Calculated properties

## GaP, (110) film, about 10 Å thick, with Sb for the outermost P
GGA-PBEsol results
work function: 4.1 eV

## B2 Fe1 Ni1 (P2$_{1}$/m), (010) facet, 9.0 Å film
GGA-PBEsol results
remark: doubtful
work function: 5.3 eV